Pb5ZnS3Te3 (P3m1), on the lattice of Pb5CdS3Te3
functional: evGW0@r²SCAN
threshold energy for strong absorption (10 per micrometer): 1.698 eV
reflectance R at λ = 589 nm: 49.69 %
RI at 589 nm: 5.401
optical extinction coefficient at a wavelength of 589 nm: 1.403
RI at 193 nm: 1.180
optical extinction coefficient at a wavelength of 193 nm: 1.788

InAl2As3 (Cm, no. 8), Cm-type ordering
functional: DFT (PBEsol)
threshold energy for strong absorption (10 per micrometer): 2.218 eV
reflectance R at λ = 589 nm: 37.74 %
RI at 589 nm: 4.160
optical extinction coefficient at a wavelength of 589 nm: 0.319
RI at 193 nm: 1.026
optical extinction coefficient at a wavelength of 193 nm: 2.499

coesite (silica), biaxially strained by -2% in the (100) plane
functional: GW (G0W0@r²SCAN)
threshold energy for strong absorption (10 per micrometer): 10.77 eV
reflectance R at λ = 589 nm: 4.210 %
RI at 589 nm: 1.516
optical extinction coefficient at a wavelength of 589 nm: 0.000
RI at 193 nm: 1.586
optical extinction coefficient at a wavelength of 193 nm: 0.000
experiment: unstrained SiO2 (moganite, C2/c): refractive index 1.52 (at 589 nm, mean index)

InSnO3 (P-31m, no. 162), biaxially strained by -0.8% in the (0001) plane
functional: DFT (r2SCAN)
threshold energy for strong absorption (10 per micrometer): 3.177 eV
reflectance R at λ = 589 nm: 14.87 %
RI at 589 nm: 2.237
optical extinction coefficient at a wavelength of 589 nm: 0.178
RI at 193 nm: 1.578
optical extinction coefficient at a wavelength of 193 nm: 0.702